Ga2Al6N6AsP (space group Cm) / r2SCAN / average distance d_avg from As to the 4 nearest atoms 2.292 Å / average distance d_avg from P to the 4 nearest atoms 2.253 Å
Ga6PSb3As2 (space group C2, no. 5) / HSE06 / average distance d_avg from As to the 4 nearest atoms 2.507 Å / average distance d_avg from Sb to the 4 nearest atoms 2.615 Å